| Compound | Space group | Case | Theory | Remark | Result |
|---|---|---|---|---|---|
| InGaZnO4 | No. 10 | v_{In}-v_{O} associate, ordered cation sublattice, sites In(6 O, d̄ = 2.19 Å) and O(3 In + 1 Zn, d̄ = 2.12 Å), M = 1 μB at q = 0 and 0 μB at q = -1 | DD-r2SCAN | - | ΔQ (0/-1) 3.04 amu^½ Å; largest single-atom relaxation between charge states 0 and -1 0.19 Å |
| methylated amorphous SiO2 with 2.8 Si-CH3/nm² and 1.4 OH/nm² (model of SiOCH) | - | reaction O-H* + SnCl4 → O-SnCl3* + HCl, in-plane cell area 1.45 nm² | rev-vdW-DF2//r2SCAN+rVV10 | not checked against measurements; one patch of a glass that a learned potential made; the slab may have a lower form | ΔE_rxn (separated reactants → adsorbed products) 0.02 eV; reaction energy to the fully separated products, referenced to the separated reactants 0.31 eV; product desorption energy 0.29 eV |